Relaxed structures from a DFT study of interstitial O near the interface of SiO2 on Si(111)

They can include metastable forms and reference structures, such as a clean host or a free molecule. Learned potentials proposed many of the starting structures, and made any amorphous part.

A periodic cell (H6O86Si182, charge +1, net moment 1 μB), relaxed in HSE06:
274
Lattice="11.5491 0 0 0 13.3358 0 -0.2515 0.7446 30.4363" pbc="T T T"
Si 9.536 3.622 0.533
Si 7.595 0.205 0.613
Si 9.582 10.255 0.639
Si 11.437 0.283 0.666
Si 1.96 3.452 0.71
Si 0.027 6.877 0.692
Si 3.754 6.936 0.723
Si 1.856 10.273 0.693
Si 5.601 10.33 0.68
Si 3.779 0.394 0.75
Si 5.662 3.624 0.762
Si 7.619 6.854 0.841
Si 7.623 2.477 1.336
Si 7.593 9.17 1.345
Si 11.464 2.514 1.408
Si 11.496 9.114 1.425
Si 1.855 12.522 1.402
Si 9.533 12.473 1.43
Si 1.903 5.717 1.472
Si 9.613 5.801 1.478
Si 3.751 9.155 1.516
Si 5.671 12.525 1.49
Si 5.661 5.824 1.576
Si 3.837 2.511 1.716
Si 7.603 2.492 3.71
Si 7.617 9.159 3.741
Si 11.469 2.505 3.775
Si 1.875 5.774 3.835
Si 9.582 5.801 3.831
Si 11.476 9.096 3.76
Si 1.855 12.495 3.766
Si 5.69 12.5 3.841
Si 9.537 12.478 3.774
Si 5.681 5.824 3.906
Si 3.773 9.152 3.856
Si 3.804 2.494 4
Si 9.515 1.396 4.483
Si 11.479 11.325 4.474
Si 1.839 1.374 4.595
Si 7.64 4.696 4.591
Si 11.493 4.698 4.637
Si 1.852 8.016 4.603
Si 9.537 8.044 4.588
Si 5.715 8.064 4.628
Si 3.763 11.387 4.62
Si 7.625 11.368 4.588
Si 5.747 1.366 4.667
Si 3.78 4.719 4.724
Si 9.507 1.413 6.807
Si 11.487 11.312 6.795
Si 1.872 1.382 6.942
Si 5.744 1.358 7.021
Si -0.059 4.711 6.984
Si 7.648 4.708 6.956
Si 1.858 8.038 6.961
Si 5.718 8.059 6.982
Si 9.552 8.061 6.966
Si 3.777 11.383 6.98
Si 7.64 11.37 6.951
Si 3.782 4.712 7.053
Si 11.436 0.233 7.382
Si 9.569 3.586 7.739
Si 1.839 10.271 7.734
Si 7.684 0.247 7.767
Si 3.784 0.266 7.786
Si 1.847 3.588 7.792
Si 5.736 3.597 7.769
Si 3.789 6.949 7.774
Si 7.637 6.935 7.768
Si 11.483 6.943 7.757
Si 5.715 10.282 7.769
Si 9.578 10.294 7.758
O 11.142 13.384 8.962
Si 1.857 3.588 10.145
Si 5.743 3.601 10.112
Si 9.566 3.584 10.1
Si -0.055 6.94 10.117
Si 3.788 6.942 10.121
Si 7.635 6.94 10.136
Si 1.822 10.265 10.103
Si 5.713 10.279 10.126
Si 9.574 10.299 10.145
Si 7.672 13.579 10.138
Si 3.783 0.27 10.163
Si 11.432 13.566 10.543
Si 3.815 2.52 10.904
Si 7.659 2.467 10.901
Si 1.873 5.82 10.914
Si 5.703 5.816 10.916
Si 9.575 5.821 10.88
Si 3.768 9.173 10.875
Si 7.65 9.177 10.918
Si 5.728 12.495 10.936
Si -0.075 2.528 10.99
Si -0.081 9.149 10.956
Si 1.889 12.447 10.992
Si 9.476 12.447 11.159
Si 3.822 2.544 13.249
Si 7.668 2.461 13.247
Si 9.589 5.83 13.231
Si 3.763 9.161 13.22
Si -0.079 2.512 13.314
Si 1.882 5.817 13.278
Si 5.69 5.798 13.275
Si -0.098 9.134 13.334
Si 7.64 9.171 13.286
Si 1.853 12.431 13.317
Si 5.71 12.487 13.312
Si 9.455 12.459 13.483
Si 1.898 1.376 13.879
Si 7.671 4.699 13.941
Si 5.724 1.404 14.041
Si 5.696 8.047 13.956
Si -0.047 4.73 14.071
Si 1.873 8.037 14.062
Si 9.515 8.012 14.136
Si -0.116 11.363 14.123
Si 3.792 11.35 14.076
Si 9.568 1.393 14.168
Si 3.775 4.732 14.197
Si 7.55 11.33 14.273
Si 1.937 1.352 16.157
Si 7.697 4.662 16.25
Si 5.688 8.052 16.274
Si 5.716 1.417 16.381
Si -0.014 4.737 16.407
Si 1.88 8.041 16.414
Si 3.751 11.345 16.411
Si 9.6 1.419 16.546
Si 9.476 7.945 16.528
Si 11.376 11.359 16.472
Si 3.773 4.74 16.639
Si 7.531 11.326 16.672
Si 1.779 10.276 17.127
Si 0.073 13.629 17.09
Si 3.808 13.59 17.061
Si 1.819 3.462 17.18
Si 5.808 3.651 17.167
Si 7.449 6.795 17.159
Si -0.037 6.949 17.202
Si 7.606 13.65 17.207
Si 9.621 3.695 17.259
Si 3.854 7.06 17.324
Si 5.556 10.153 17.326
Si 9.489 10.155 17.336
H 3.769 13.627 18.54
O 0.546 0.471 18.663
O 6.92 6.475 18.706
O 7.415 0.543 18.825
O 1.527 3.008 18.752
O 6.153 3.888 18.767
O 1.68 10.29 18.754
O 9.728 3.933 18.89
O 4.127 7.449 18.923
O 5.236 9.843 18.927
O 9.551 9.909 18.973
Si 0.17 6.84 19.534
Si 1.2 1.645 19.571
Si 6.568 5.186 19.655
H 1.212 5.853 19.891
Si 4.533 8.718 19.889
O 10.257 6.29 20.06
O 0.603 8.298 20.146
O 8.013 11.675 20.057
Si 9.525 4.842 20.228
Si 1.623 9.565 20.187
Si 8.033 13.279 20.176
O 2.546 1.103 20.273
Si 8.91 10.375 20.384
O 9.531 13.822 20.367
O 7.933 4.927 20.473
O 3.143 9.179 20.567
O 0.131 1.916 20.739
O 5.313 5.393 20.662
O 7.98 9.255 21.068
O 5.537 8.478 21.154
O 1.125 10.667 21.242
O 10.062 10.721 21.434
O 7.191 13.74 21.434
Si 10.638 0.909 21.456
O 4.771 1.376 21.545
O 10.141 4.169 21.535
Si 3.177 1.46 21.709
O -0.161 12.909 21.948
Si -0.119 11.3 22.033
Si 6.708 9.166 22.063
O 2.73 2.954 22.151
Si 5.189 5.523 22.272
Si 6.027 0.863 22.406
O 1.365 6.763 22.593
O 6.284 10.631 22.601
O 10.028 1.796 22.671
O 6.63 6.117 22.673
O 3.929 6.438 22.747
Si 10.446 3.36 22.884
O 2.651 13.77 22.85
O 5.134 4.108 23.046
H 0.58 7.158 22.97
O 0.438 3.452 23.252
O 5.56 12.985 23.331
O 6.613 2.008 23.362
Si 1.999 3.385 23.537
O 7.105 8.419 23.463
Si 2.55 6.325 23.608
O -0.002 10.845 23.562
Si 6.023 11.561 23.891
Si 7.019 6.903 24.012
Si 6 3.277 24.119
O 9.706 4.037 24.131
O 2.477 4.796 24.093
Si 2.264 0.695 24.409
O 8.414 6.337 24.633
O 2.337 2.283 24.667
O 0.746 13.586 24.666
O 7.225 4.064 24.782
O 4.81 11.037 24.81
O 7.325 11.733 24.85
H 9.853 13.074 24.869
O 5.788 6.629 25.049
O 2.367 7.153 24.996
Si 0.711 10.578 24.972
O 2.291 10.865 24.957
Si 8.638 4.772 25.057
O 5.024 2.851 25.331
O 0.566 9.017 25.297
O 3.296 13.236 25.36
Si 3.536 11.653 25.587
Si 11.104 13.053 25.622
Si 1.46 7.927 26.08
O 0.009 11.547 26.056
Si 7.536 11.966 26.439
O 9.073 4.649 26.609
Si 5.715 6.265 26.628
O 7.53 13.535 26.819
Si 5.085 3.247 26.893
O 0.331 7.11 26.932
O 8.934 11.278 26.88
O 10.947 13.974 26.929
O 5.784 4.703 27.01
O 7.015 7.021 27.169
O 2.451 8.575 27.187
O 3.754 11.442 27.179
O 4.346 6.789 27.269
O 6.362 11.261 27.264
O 3.63 3.309 27.564
O 5.917 2.123 27.685
O 8.482 2.408 27.814
O 10.928 3.155 27.787
O 10.627 9.351 27.796
Si 7.298 1.345 27.93
O 1.56 1.772 27.909
Si 9.415 3.708 27.877
Si -0.038 1.662 28.019
Si 10.897 7.759 28.047
Si 3.75 8.079 28.009
O 4.881 9.222 28.006
Si 5.013 10.826 27.99
O 9.455 7.037 28.065
Si 9.307 10.255 28.069
O 8.065 9.227 28.242
Si 7.965 7.618 28.285
Si 2.689 2.633 28.668
O 9.226 4.436 29.317
O 7.287 0.725 29.42
O 9.463 11.095 29.437
O 11.086 1.084 29.466
O 0.003 7.553 29.504
O 3.382 7.695 29.524
O 5.068 11.331 29.515
O 3.515 1.58 29.595
O 1.997 3.815 29.559
H 1.642 10.975 29.64
H 5.229 4.422 29.724
O 7.295 7.218 29.683

A periodic cell (H12O171Si364), relaxed in HSE06:
547
Lattice="11.5491 13.3358 0 -11.5491 13.3358 0 -0.2515 0.7446 30.4363" pbc="T T T"
Si -2.012 16.961 0.543
Si -2.006 3.615 0.562
Si -3.955 13.542 0.626
Si -0.106 0.282 0.704
Si 0.026 6.878 0.706
Si 3.753 6.932 0.739
Si -5.949 10.331 0.694
Si -1.969 10.255 0.65
Si 1.855 10.272 0.704
Si 5.603 10.334 0.693
Si 7.609 13.543 0.658
Si -0.111 13.618 0.679
Si 1.96 16.795 0.726
Si 0.026 20.238 0.735
Si 3.757 20.272 0.738
Si -1.964 23.596 0.681
Si 1.85 23.615 0.738
Si 1.955 3.452 0.755
Si -7.772 13.729 0.795
Si 3.782 13.731 0.769
Si 5.688 16.943 0.814
Si -5.902 16.951 0.799
Si -3.929 6.854 0.854
Si -3.933 20.192 0.854
Si -3.959 9.168 1.35
Si -3.929 15.814 1.341
Si -0.089 2.506 1.45
Si -0.057 9.115 1.431
Si 7.59 9.171 1.356
Si -2.017 12.472 1.436
Si 1.855 12.521 1.409
Si -0.087 15.849 1.413
Si 7.65 15.8 1.408
Si 1.897 5.72 1.488
Si -1.938 5.799 1.486
Si -7.797 9.153 1.53
Si 3.752 9.153 1.519
Si -9.698 12.523 1.45
Si -5.877 12.523 1.504
Si 5.672 12.526 1.503
Si 9.542 12.475 1.478
Si -1.939 19.14 1.482
Si 1.899 19.059 1.479
Si -0.057 22.474 1.497
Si -5.888 19.157 1.586
Si 5.664 19.156 1.586
Si 3.832 15.847 1.728
Si -7.728 15.838 1.765
Si -3.945 15.828 3.716
Si -0.078 2.495 3.826
Si -1.966 5.799 3.843
Si -0.074 9.096 3.769
Si -3.932 9.158 3.751
Si 7.616 9.16 3.756
Si -9.701 12.5 3.821
Si -2.013 12.476 3.782
Si 1.854 12.493 3.775
Si 9.547 12.482 3.833
Si -0.079 15.839 3.782
Si 7.644 15.806 3.796
Si -1.965 19.138 3.836
Si 1.873 19.112 3.844
Si -0.072 22.477 3.845
Si 1.874 5.773 3.852
Si -7.774 9.152 3.872
Si 3.772 9.151 3.863
Si -5.858 12.498 3.857
Si 5.69 12.498 3.856
Si -5.866 19.16 3.916
Si 5.683 19.157 3.917
Si 3.803 15.832 4.012
Si -7.757 15.822 4.054
Si -0.073 11.325 4.479
Si -2.035 14.729 4.484
Si -3.909 4.696 4.604
Si -2.013 8.041 4.591
Si 1.85 8.015 4.607
Si -5.834 8.059 4.634
Si 5.712 8.062 4.632
Si -7.785 11.384 4.637
Si -3.925 11.364 4.594
Si 3.761 11.384 4.624
Si 7.621 11.366 4.603
Si 1.838 14.707 4.598
Si 9.557 14.705 4.617
Si -3.908 18.031 4.592
Si -0.058 18.032 4.637
Si -2.014 21.377 4.594
Si 1.852 21.351 4.614
Si -0.071 24.71 4.611
Si -0.058 4.697 4.653
Si 3.781 4.72 4.731
Si -9.723 14.701 4.667
Si -5.8 14.701 4.674
Si 5.74 14.701 4.675
Si 3.776 18.055 4.728
Si -0.067 11.311 6.801
Si -2.044 14.745 6.807
Si 1.866 14.715 6.946
Si -3.909 4.711 6.964
Si -0.061 4.708 7
Si 1.854 8.036 6.966
Si -5.832 8.057 6.99
Si -1.999 8.059 6.972
Si 5.713 8.055 6.987
Si -7.774 11.381 6.997
Si -3.91 11.367 6.958
Si 3.771 11.38 6.985
Si 7.631 11.364 6.965
Si -9.71 14.698 7.022
Si -5.801 14.693 7.025
Si 5.724 14.698 7.022
Si 9.555 14.707 6.977
Si -3.902 18.037 6.958
Si -0.061 18.04 6.986
Si -2.004 21.376 6.965
Si 1.857 21.364 6.967
Si -0.074 24.709 6.969
Si 3.785 4.714 7.056
Si 3.777 18.048 7.057
Si -0.118 13.567 7.383
Si 1.833 10.268 7.735
Si -1.983 16.916 7.737
Si 1.844 23.587 7.75
Si -0.087 0.248 7.79
Si -1.993 3.598 7.756
Si 1.853 3.592 7.794
Si -3.915 6.935 7.772
Si -0.07 6.941 7.761
Si 3.784 6.947 7.776
Si -5.836 10.278 7.773
Si -1.975 10.291 7.76
Si 5.704 10.275 7.77
Si -7.758 13.603 7.788
Si -3.867 13.578 7.768
Si 3.773 13.597 7.786
Si 7.645 13.579 7.774
Si -5.815 16.929 7.766
Si 1.842 16.92 7.79
Si 5.726 16.933 7.768
Si -3.92 20.261 7.767
Si -0.069 20.269 7.755
Si 3.787 20.281 7.777
Si -1.993 23.597 7.763
O -0.423 13.39 8.962
Si -1.994 3.604 10.104
Si 1.856 3.596 10.138
Si -3.919 6.941 10.14
Si -0.059 6.942 10.121
Si 3.783 6.939 10.122
Si -5.836 10.276 10.131
Si -1.977 10.297 10.149
Si 1.817 10.263 10.104
Si 5.703 10.273 10.127
Si -3.879 13.577 10.138
Si 7.635 13.578 10.125
Si 11.457 13.582 10.145
Si -5.81 16.931 10.11
Si -1.987 16.915 10.1
Si 1.852 16.92 10.145
Si 5.736 16.935 10.111
Si -3.92 20.265 10.134
Si -0.059 20.266 10.115
Si 3.786 20.271 10.123
Si -1.992 23.601 10.129
Si 1.834 23.579 10.104
Si -7.761 13.601 10.155
Si 3.773 13.605 10.162
Si -0.124 13.565 10.544
Si -0.084 2.484 10.887
Si -1.98 5.832 10.886
Si 1.867 5.822 10.913
Si -7.775 9.16 10.878
Si -3.901 9.176 10.917
Si 3.759 9.168 10.872
Si -9.704 12.46 10.883
Si -5.822 12.491 10.934
Si 5.709 12.487 10.933
Si -3.896 15.799 10.896
Si 7.652 15.802 10.887
Si -7.741 15.851 10.892
Si 3.808 15.853 10.898
Si -5.853 19.145 10.91
Si 1.868 19.15 10.91
Si 5.7 19.147 10.912
Si -1.979 19.15 10.876
Si -3.915 22.498 10.912
Si -0.084 22.475 10.941
Si -0.086 9.148 10.956
Si 1.881 12.445 10.986
Si 9.534 12.476 10.961
Si -0.08 15.86 10.989
Si -2.078 12.444 11.158
Si -0.08 2.487 13.227
Si -1.966 5.834 13.233
Si 3.758 9.159 13.216
Si -9.721 12.444 13.227
Si -3.885 15.796 13.245
Si 7.663 15.797 13.234
Si -7.729 15.878 13.238
Si 3.818 15.878 13.244
Si -1.965 19.164 13.228
Si 3.762 22.491 13.217
Si 1.878 5.819 13.273
Si -0.101 9.134 13.335
Si -3.912 9.169 13.287
Si 1.849 12.431 13.313
Si -5.843 12.486 13.307
Si 5.705 12.488 13.302
Si 9.505 12.485 13.334
Si -0.082 15.845 13.314
Si -5.861 19.132 13.269
Si 5.687 19.131 13.272
Si 1.877 19.15 13.274
Si -3.912 22.504 13.273
Si -0.1 22.467 13.318
Si -2.098 12.459 13.482
Si -9.661 14.707 13.836
Si -3.883 4.696 13.931
Si -5.855 8.043 13.949
Si 5.693 8.046 13.942
Si 1.893 14.71 13.87
Si -3.883 18.033 13.933
Si -0.051 4.704 14.021
Si -7.785 11.36 14.022
Si -5.831 14.738 14.03
Si 5.72 14.74 14.025
Si 1.867 21.37 14.049
Si -2.038 8.013 14.138
Si 1.868 8.037 14.055
Si 3.788 11.348 14.067
Si -0.122 11.363 14.113
Si 9.576 14.723 14.111
Si -0.052 18.063 14.064
Si -2.037 21.348 14.123
Si -0.118 24.706 14.067
Si 7.591 11.355 14.182
Si -1.987 14.727 14.162
Si -7.778 18.066 14.182
Si 3.771 18.065 14.186
Si -4.006 11.329 14.264
Si -9.622 14.684 16.117
Si 1.933 14.687 16.149
Si -3.857 17.997 16.245
Si 7.691 17.997 16.243
Si -5.861 8.046 16.266
Si 5.689 8.046 16.259
Si -0.019 4.714 16.367
Si 1.879 8.04 16.408
Si -7.814 11.346 16.368
Si 3.747 11.343 16.403
Si -5.835 14.75 16.374
Si 5.717 14.75 16.367
Si -0.02 18.067 16.401
Si 1.877 21.373 16.403
Si -0.175 24.699 16.426
Si -2.075 7.947 16.532
Si -0.176 11.359 16.464
Si 9.606 14.747 16.501
Si -1.952 14.75 16.545
Si -2.076 21.286 16.52
Si 7.545 11.334 16.602
Si -7.778 18.074 16.627
Si 3.771 18.073 16.631
Si -4.025 11.324 16.664
Si -7.754 13.586 17.026
Si 3.807 13.588 17.047
Si 1.817 3.453 17.147
Si 1.771 10.275 17.115
Si -11.479 13.626 17.057
Si 0.069 13.627 17.08
Si -4.1 20.13 17.147
Si 1.767 23.61 17.094
Si -1.932 3.683 17.23
Si -4.102 6.792 17.154
Si -0.038 6.928 17.169
Si -3.948 13.645 17.199
Si 7.615 13.645 17.164
Si 1.816 16.796 17.167
Si -5.749 16.984 17.155
Si -1.935 17.025 17.25
Si 5.801 16.982 17.154
Si -0.043 20.281 17.187
Si 3.853 7.057 17.307
Si -6.007 10.154 17.295
Si -2.066 10.16 17.33
Si 5.565 10.154 17.287
Si 3.85 20.39 17.308
Si -2.062 23.504 17.302
H -7.813 13.62 18.505
H 3.768 13.629 18.526
O -11.002 13.798 18.636
O 1.527 2.995 18.724
O -4.641 6.47 18.703
O 1.664 10.301 18.745
O 0.552 13.802 18.655
O 1.527 16.343 18.745
O -4.634 19.812 18.699
O 1.66 23.629 18.726
O -4.139 13.868 18.821
O 7.436 13.864 18.788
O -5.407 17.225 18.76
O 6.14 17.217 18.761
O -1.819 3.917 18.867
O 4.138 7.452 18.908
O -6.333 9.849 18.901
O 5.263 9.845 18.899
O -1.826 17.263 18.885
O 4.125 20.778 18.912
O -2.011 23.288 18.948
O -2.004 9.938 18.974
Si 0.175 6.82 19.498
Si -10.349 14.97 19.542
Si 0.162 20.177 19.517
Si 1.204 14.978 19.558
Si -4.987 18.523 19.644
Si 6.563 18.513 19.647
H 1.213 5.832 19.871
Si -7.024 8.72 19.865
Si 4.548 8.727 19.861
H 1.21 19.198 19.885
O -1.287 6.276 20.037
O 0.62 8.274 20.114
O -3.558 11.679 20.099
O 7.984 11.68 20.09
O -1.293 19.619 20.059
O 0.59 21.637 20.132
Si -2.024 4.828 20.202
Si 1.626 9.553 20.165
Si -3.521 13.285 20.177
Si 8.034 13.286 20.155
Si -2.031 18.172 20.219
Si 1.613 22.903 20.158
O 9.542 13.801 20.349
O -9.007 14.433 20.261
O 2.549 14.441 20.27
Si -2.647 10.379 20.388
O -2.013 13.808 20.356
Si -2.644 23.722 20.37
O -3.615 4.916 20.455
O 3.155 9.191 20.536
O -3.623 18.263 20.465
O 3.132 22.516 20.541
O 0.133 1.906 20.717
O 0.135 15.244 20.731
O -6.237 18.728 20.663
O 5.317 18.711 20.674
O -6.022 8.484 21.137
O 5.543 8.49 21.14
O -3.572 9.246 21.061
O -3.558 22.586 21.054
O 1.117 10.633 21.241
O 1.123 24.007 21.218
O -1.496 10.711 21.447
O -4.347 13.79 21.432
O 7.197 13.806 21.396
Si -0.905 14.231 21.442
Si 10.641 14.237 21.438
O -1.487 24.06 21.42
O -1.411 4.162 21.518
O -6.785 14.714 21.545
O -1.424 17.494 21.532
O 4.77 14.731 21.553
Si -8.381 14.795 21.696
Si 3.174 14.806 21.704
O -0.152 12.895 21.933
Si -0.118 11.285 22.029
Si -0.116 24.633 22.019
O -0.159 26.243 21.95
Si -4.846 9.155 22.053
Si 6.721 9.161 22.052
O -8.829 16.29 22.136
O 2.721 16.299 22.143
Si 5.194 18.844 22.282
Si -6.359 18.854 22.272
Si -5.528 14.204 22.406
Si 6.037 14.216 22.394
O 1.385 6.801 22.587
O -5.262 10.616 22.609
O 6.31 10.622 22.612
O 10.024 15.126 22.648
O 1.392 20.148 22.594
O -4.909 6.092 22.681
O -1.518 15.114 22.659
O -4.915 19.437 22.676
O 3.939 6.441 22.756
O -8.907 13.772 22.843
O 2.652 13.778 22.848
O 3.943 19.77 22.763
Si -1.113 3.354 22.867
Si -1.114 16.681 22.875
H 0.597 7.195 22.958
O -6.424 17.44 23.05
H 0.611 20.557 22.965
O 5.127 17.437 23.073
O 0.427 3.444 23.242
O 0.426 16.782 23.247
O -5.986 12.969 23.306
O 5.592 12.981 23.301
O -4.446 8.401 23.449
O -4.968 15.334 23.396
O 6.616 15.344 23.375
O -4.429 21.74 23.447
Si 1.99 3.386 23.521
Si 1.988 16.726 23.529
O 0.009 24.166 23.545
Si 2.553 6.335 23.608
O 0.007 10.846 23.563
Si 2.556 19.674 23.616
Si -5.523 11.556 23.89
Si 6.044 11.566 23.89
Si -4.525 6.89 24.014
Si -4.52 20.229 24.009
O -1.854 4.026 24.119
O 2.458 4.802 24.073
Si -5.568 16.617 24.138
Si 6.002 16.607 24.142
O -1.859 17.341 24.13
O 2.454 18.142 24.082
Si -9.285 14.035 24.404
Si 2.268 14.04 24.407
O -3.129 6.328 24.64
O -3.124 19.658 24.626
O -10.8 13.59 24.675
O 0.751 13.591 24.667
O -9.213 15.624 24.654
O 2.338 15.628 24.66
O -6.739 11.04 24.809
O 4.82 11.056 24.802
O -4.333 17.397 24.793
O 7.227 17.395 24.805
O -4.226 11.74 24.855
O 7.334 11.747 24.865
H -1.689 13.075 24.879
H 9.853 13.107 24.893
O 2.368 7.146 25.005
Si 0.722 10.581 24.972
O 2.302 10.872 24.954
O 2.37 20.484 25.015
Si 0.711 23.912 24.963
O 2.291 24.21 24.959
Si -2.903 4.762 25.067
Si -2.912 18.093 25.06
O -5.744 19.964 25.057
O 5.795 19.962 25.056
O 0.58 9.02 25.3
O 0.576 22.352 25.298
O -8.246 13.242 25.35
O 3.303 13.245 25.356
O -6.548 16.219 25.355
O 5.035 16.172 25.358
Si -8.01 11.659 25.588
Si 3.546 11.663 25.585
Si -0.436 13.056 25.629
Si -0.44 26.396 25.638
O -0.003 24.878 26.041
Si 1.463 7.926 26.09
O 0.02 11.549 26.057
Si 1.466 21.27 26.097
Si -4.011 11.97 26.445
Si 7.533 11.972 26.459
O -2.452 4.641 26.614
O -2.47 17.981 26.61
Si -5.815 19.611 26.64
Si 5.72 19.603 26.637
O -4.013 13.538 26.826
O 7.505 13.537 26.849
O 0.328 7.113 26.937
O -2.614 11.277 26.883
O 8.934 11.301 26.914
O -0.59 13.974 26.936
Si -6.464 16.599 26.922
Si 5.088 16.583 26.919
O 10.976 13.96 26.96
O -5.751 18.05 27.034
O 5.783 18.041 27.021
O 0.34 20.466 26.965
O -4.525 7.017 27.173
O 2.454 8.569 27.197
O 3.76 11.449 27.177
O -7.79 11.452 27.18
O -4.514 20.371 27.172
O 2.463 21.923 27.194
O 4.361 6.801 27.271
O 6.359 11.246 27.263
O -5.188 11.27 27.269
O 4.353 20.135 27.274
O 3.63 16.648 27.578
O -7.909 16.659 27.611
O -5.628 15.46 27.687
O 5.919 15.469 27.726
O -0.613 3.145 27.805
O -0.923 9.351 27.8
O -3.065 15.745 27.818
O 8.487 15.741 27.802
O -0.618 16.489 27.79
O -0.921 22.709 27.797
Si -2.126 3.701 27.893
Si -4.247 14.682 27.941
O -9.975 15.115 27.935
O 1.564 15.112 27.921
Si -2.131 17.044 27.886
Si 3.751 8.076 28.026
O -6.661 9.23 28.008
O 4.872 9.228 28.028
Si -6.535 10.835 28.001
Si 5.011 10.831 28.004
Si 7.301 14.687 27.963
Si -0.033 14.999 28.032
Si 3.758 21.422 28.022
Si -0.022 1.658 28.052
O -2.091 7.036 28.078
Si -0.65 7.761 28.061
Si -2.243 10.256 28.077
O -2.081 20.389 28.092
Si -0.644 21.123 28.078
Si -2.238 23.608 28.099
O -3.484 9.226 28.24
Si -3.583 7.618 28.296
Si -3.576 20.966 28.303
O -3.477 22.575 28.263
Si -8.854 15.974 28.712
Si 2.691 15.972 28.689
O -2.324 4.415 29.338
O -2.32 17.775 29.322
O -2.09 11.094 29.443
O -4.263 14.061 29.428
O -0.448 1.083 29.498
O 0.008 7.554 29.513
O 3.383 7.678 29.534
O -6.485 11.336 29.524
O 5.072 11.346 29.523
O 7.315 14.081 29.456
O -0.463 14.418 29.474
O 0.004 20.953 29.539
O 3.392 21.035 29.533
O -2.071 24.432 29.473
O 1.992 3.813 29.6
O -8.034 14.915 29.634
O 3.517 14.916 29.608
O 1.999 17.157 29.571
O -4.257 7.221 29.69
H 1.642 10.974 29.65
O -4.261 20.56 29.69
H 1.616 24.321 29.683
H -6.359 17.739 29.762
H 5.3 17.713 29.769
